cubic BiGa4Sb3 (P-43m, no. 215) by LDA (remark: doubtful: it includes the strain energy of another functional's geometry) => formation energy referenced to the F-43m phases of GaSb and GaBi 4.715 meV per atom
cubic Bi3Ga4Sb (P-43m, no. 215) by PET-MAD-S 1.6 (machine-learned potential) => formation energy referenced to the F-43m phases of GaSb and GaBi 7.201 meV per atom